Computed values

[r2SCAN+rVV10] CuBSSe (No. 24), aluminum incorporated on the boron sublattice, 1 in 10: substitution energy = -1.66 eV
[vdW-DF2] Sr3Fe3Si2SbO14 (P321), Mn substituting for Fe, 1 in 6 (remark: not the ground state; doubtful: it includes the strain energy of another functional's geometry): substitution energy = -0.87 eV
[vdW-DF2] In5GaSb6 (No. 8), arsenic incorporated on the antimony sublattice (site 4 of 6), 1 in 18 (remark: doubtful: it includes the strain energy of another functional's geometry): substitution energy = -0.10 eV
[WC] LaYO3 (No. 187), zirconium incorporated on the lanthanum sublattice, 1 in 6 (remark: doubtful: it includes the strain energy of another functional's geometry): substitution energy = 0.19 eV